Computed values

| Formula | Case | Method | Remark | Result |
|---|---|---|---|---|
| a-SiO₂ slab with 4.1 surface OH per nm² | reaction O-H* + Hf(NO3)4 → O-Hf(NO3)3* + HNO3 at a full inhibitor layer of bis(dimethylamino)dimethylsilane (bound by SiMe2(NMe2)2 + H* → SiC4H12N* + C2H7N; 2.1 per nm²), less one molecule per cell,, 1.45 nm² supercell, gas pressure 10 Pa | transition-state theory on optB88-vdW//r²SCAN+rVV10 | not checked against measurements; one patch of a glass that a learned potential made; the reference layer relaxed to a lower form; the slab has a lower form; with estimated vibrations | log10 of the net rate per site in s⁻¹, ignoring competing reactions (150 °C) 4.0; log10 of the net rate per site in s⁻¹, ignoring competing reactions (250 °C) 3.8; log10 of the net rate per site in s⁻¹, ignoring competing reactions (350 °C) 3.2 |
| a-Al₂O₃ slab with 7.2 surface OH per nm² | reaction [C4H12NSi]* + Ru(tmm)(CO)3 → [C4H12NSi]Ru(tmm)(CO)2* + CO (Ru(tmm)(CO)3 = tricarbonyl(trimethylenemethane)ruthenium) at a full inhibitor layer of bis(dimethylamino)dimethylsilane (bound by SiMe2(NMe2)2 + H* → SiC4H12N* + C2H7N; 1.8 per nm²), 1.11 nm² supercell, gas pressure 10 Pa | transition-state theory on r²SCAN+rVV10 | not checked against measurements; an unconfirmed saddle; one patch of a glass that a learned potential made; the slab has a lower form; with estimated vibrations | log10 of the net rate per site in s⁻¹, ignoring competing reactions (150 °C) -20.1; log10 of the net rate per site in s⁻¹, ignoring competing reactions (250 °C) -16.6; log10 of the net rate per site in s⁻¹, ignoring competing reactions (350 °C) -14.2 |
| bare (0001) face of ruthenium | reaction [C2H2N3]H* + HfCl4 → [C2H2N3]HfCl3* + HCl at a full inhibitor layer of 1,2,4-triazole (bound by triazole → C2H3N3*; 3.8 per nm²), 1.57 nm² supercell, gas pressure 10 Pa | transition-state theory on r²SCAN+rVV10 | not checked against measurements; from a constrained structure, not a true saddle; the true top may be higher; with estimated vibrations | log10 of the net rate per site in s⁻¹, ignoring competing reactions (150 °C) -7.2; log10 of the net rate per site in s⁻¹, ignoring competing reactions (250 °C) -3.3; log10 of the net rate per site in s⁻¹, ignoring competing reactions (350 °C) -0.7 |
| amorphous Si3N4 with 4.3 NH2 and 4.3 NH per nm² | reaction [C5H7O2]* + MoCl5 → Cl* + [C5H7O2]MoCl4 at a full inhibitor layer of acetylacetone (enol) (bound by Hacac + NH2* → C5H7O2* + NH3; 3.4 per nm²), less one molecule per cell,, 1.16 nm² cell, gas at 10 Pa | transition-state theory on rev-vdW-DF2//r²SCAN+rVV10 | not checked against measurements; its edge-sharing tetrahedra may be unusually reactive; one patch of a glass that a learned potential made; the slab has a lower form; with estimated vibrations | log10 of the net rate per site in s⁻¹, ignoring competing reactions (250 °C) -19.9; log10 of the net rate per site in s⁻¹, ignoring competing reactions (400 °C) -16.0; log10 of the net rate per site in s⁻¹, ignoring competing reactions (550 °C) -13.4 |
| bare (110) face of tungsten | reaction HfCp(NMe2)3 → C11H22HfN3* + H* (by C-H scission; HfCp(NMe2)3 = (cyclopentadienyl)tris(dimethylamido)hafnium) at a full inhibitor layer of hexanethiol (bound by HexSH → C6H13S* + ½ H2; 6.1 per nm²), 1.48 nm² supercell, gas pressure 10 Pa | transition-state theory on rev-vdW-DF2//r²SCAN+rVV10 | not checked against measurements; from a constrained structure, not a true saddle; other bonds change too; the final products' energy is unknown; the inhibitors move aside, over an unknown barrier; with estimated vibrations | log10 of the net rate per site in s⁻¹, ignoring competing reactions (150 °C) -146.3; log10 of the net rate per site in s⁻¹, ignoring competing reactions (250 °C) -119.7; log10 of the net rate per site in s⁻¹, ignoring competing reactions (350 °C) -101.6 |
| bare (111) face of copper | reaction C2H5O* + H2 → EtOH + H* at a full inhibitor layer of ethanol (bound by EtOH → C2H5O* + ½ H2; 4.7 per nm²), 1.48 nm² supercell, gas pressure 10 Pa | transition-state theory on r²SCAN+rVV10 | this method missed its lab check on layers' densities and losses | log10 of the net rate per site in s⁻¹, ignoring competing reactions (150 °C) -2.4; log10 of the net rate per site in s⁻¹, ignoring competing reactions (250 °C) -1.4; log10 of the net rate per site in s⁻¹, ignoring competing reactions (350 °C) -0.7; log10 of the net rate per site in s⁻¹, ignoring competing reactions (450 °C) -0.3 |
| amorphous HfO2 with 6.7 OH per nm² | reaction [C6H5S]* + HfCp(NMe2)3 → NMe2* + [C6H5S]Hf(C5H5)(NMe2)2 (HfCp(NMe2)3 = (cyclopentadienyl)tris(dimethylamido)hafnium) at a full inhibitor layer of benzenethiol (bound by PhSH + OH* → C6H5S* + H2O; 4.2 per nm²), 1.19 nm² cell, gas at 10 Pa | transition-state theory on optB88-vdW//r²SCAN+rVV10 | not checked against measurements; a higher saddle may lie on the way; from a constrained structure, not a true saddle; one patch of a glass that a learned potential made; with estimated vibrations | log10 of the net rate per site in s⁻¹, ignoring competing reactions (150 °C) -37.7; log10 of the net rate per site in s⁻¹, ignoring competing reactions (250 °C) -31.9; log10 of the net rate per site in s⁻¹, ignoring competing reactions (350 °C) -27.9 |
| bare Mo(110) | reaction [C5H13O2Si]* + Mo(PhEt)2 → [C5H13O2Si]Mo(PhEt)* + PhEt (Mo(PhEt)2 = bis(ethylbenzene)molybdenum) at a full inhibitor layer of trimethoxy(propyl)silane (bound by Si(nPr)(OMe)3 → SiC5H13O2* + CH2O* + ½ H2; 2.0 per nm²), 1.54 nm² cell, gas at 10 Pa | transition-state theory on rev-vdW-DF2//r²SCAN+rVV10 | not checked against measurements; from a constrained structure, not a true saddle; with estimated vibrations | log10 of the net rate per site in s⁻¹, ignoring competing reactions (150 °C) -12.6; log10 of the net rate per site in s⁻¹, ignoring competing reactions (250 °C) -10.6; log10 of the net rate per site in s⁻¹, ignoring competing reactions (350 °C) -9.2 |
| bare (111) face of platinum | reaction MoCl5 → MoCl5* (between the inhibitors) at a full inhibitor layer of trimethoxy(propyl)silane (bound by Si(nPr)(OMe)3 → SiC6H15O3* + ½ H2; 1.8 per nm²), 1.67 nm² supercell, gas pressure 10 Pa | transition-state theory on optB88-vdW//r²SCAN+rVV10 | not checked against measurements; from a constrained structure, not a true saddle; its electronic state is in doubt; the adsorbed precursor is ionized, so this holds only at about one per cell; the inhibitors move aside, over an unknown barrier; the product can fall back, so it assumes a further step that takes 1 s; the top may be a constrained point on the way into the layer; with estimated vibrations | log10 of the net rate per site in s⁻¹, ignoring competing reactions (250 °C) -1.4; log10 of the net rate per site in s⁻¹, ignoring competing reactions (400 °C) -4.1; log10 of the net rate per site in s⁻¹, ignoring competing reactions (550 °C) -5.8 |
| amorphous MoO₃ with 4.1 OH/nm² (model of the native oxide on Mo) | reaction MoO2Cl2 → MoO2Cl* + Cl*, 1.46 nm² supercell, gas pressure 10 Pa | transition-state theory on r²SCAN+rVV10 | this method missed its lab check on sticking probabilities; a lower path may exist; from a constrained structure, not a true saddle; one patch of a glass that a learned potential made; the product can fall back, so it assumes a further step that takes 1 s; the product isn't quite the equation's; with estimated vibrations | log10 of the net rate per site in s⁻¹, ignoring competing reactions (150 °C) -7.4; log10 of the net rate per site in s⁻¹, ignoring competing reactions (250 °C) -8.6; log10 of the net rate per site in s⁻¹, ignoring competing reactions (350 °C) -9.4; log10 of the net rate per site in s⁻¹, ignoring competing reactions (450 °C) -9.9 |
| bare TiN(100) | reaction [C4H9S]* + W(CO)6 → [C4H9S]W(CO)5* + CO at a full inhibitor layer of butanethiol (bound by BuSH → C4H9S* + ½ H2; 5.6 per nm²), less one molecule per cell,, 1.78 nm² cell, gas at 10 Pa | transition-state theory on r²SCAN+rVV10 | not checked against measurements; a higher saddle may lie on the way; a structure isn't fully relaxed; an unconfirmed saddle; other bonds change too; the reference layer relaxed to a lower form; the separated products may be too high; with estimated vibrations | log10 of the net rate per site in s⁻¹, ignoring competing reactions (150 °C) -32.1; log10 of the net rate per site in s⁻¹, ignoring competing reactions (250 °C) -26.4; log10 of the net rate per site in s⁻¹, ignoring competing reactions (350 °C) -22.4 |
| wurtzite CoO(0001) with 5.7 bridging OH per nm² (a model of native cobalt oxide) | reaction O-H* + HfCl4 → O-HfCl3* + HCl at a full inhibitor layer of acetylacetone (enol) (bound by Hacac + OH* → C5H7O2* + H2O; 2.8 per nm²), 1.40 nm² supercell, gas pressure 10 Pa | transition-state theory on r²SCAN+rVV10 | not checked against measurements; from a constrained structure, not a true saddle; the products lie above the transition state; with estimated vibrations | log10 of the net rate per site in s⁻¹, ignoring competing reactions (150 °C) 2.9; log10 of the net rate per site in s⁻¹, ignoring competing reactions (250 °C) 4.1; log10 of the net rate per site in s⁻¹, ignoring competing reactions (350 °C) 4.1 |
| Si(100)-(2×1), with one H on each dimer atom | reaction HfCpCl3 → Hf(C5H5)Cl2* + Cl* (opening one of the surface's Si-Si bonds; HfCpCl3 = trichloro(cyclopentadienyl)hafnium), 1.18 nm² cell, gas at 10 Pa | transition-state theory on rev-vdW-DF2//r²SCAN+rVV10 | this method missed its lab check on sticking probabilities; the product can fall back, so it assumes a further step that takes 1 s; with estimated vibrations | log10 of the net rate per site in s⁻¹, ignoring competing reactions (150 °C) -21.5; log10 of the net rate per site in s⁻¹, ignoring competing reactions (250 °C) -20.2; log10 of the net rate per site in s⁻¹, ignoring competing reactions (350 °C) -19.3; log10 of the net rate per site in s⁻¹, ignoring competing reactions (450 °C) -18.7 |